r2SCAN meta-GGA predicts that a neutral missing H atom in RbGaBiH (P3m1) (36-atom cell, from the pure elements) has a formation energy of 0.69 eV.

AM05 predicts that a neutral Se-on-Sn antisite in Sc4SnC2Se (P-6m2) (32-atom cell, from the pure elements) (remark: doubtful: it includes the strain energy of another functional's geometry) has a formation energy of -0.63 eV.

mBEEF gives neutral H in an interstitial position in Ca2SnBiO6 (R3) (30-atom cell, from the pure elements) (remark: doubtful: it includes the strain energy of another functional's geometry) a formation energy of 1.73 eV.

PET-MAD-S 1.6 (machine-learned potential) gives a neutral missing S atom (next to 1 Ta) in a sheet of TaSnPtS6 (27-atom cell, from the pure elements) a formation energy of 1.96 eV.

r2SCAN meta-GGA gives a neutral missing Au atom in Y2Au2In (P4/mbm) (30-atom cell, from the pure elements) a formation energy of 1.81 eV.

DFT (PBEsol) gives a neutral missing S atom (site 3 of 3) in Ni2GaS3 (Cc) (36-atom cell, from the pure elements) a formation energy of 2.63 eV.

DFT-LDA predicts that a neutral Mn vacancy in Mn2Zn5Ga (Pbam) (32-atom cell, from the pure elements) (remark: doubtful: it includes the strain energy of another functional's geometry) has a formation energy of 1.20 eV.

DFT-LDA predicts that a neutral missing Sn atom (site 1 of 5) in ordered SnS1.2Se0.8 (P3m1) (45-atom cell, from the pure elements) (remark: doubtful: it includes the strain energy of another functional's geometry) has a formation energy of 4.57 eV.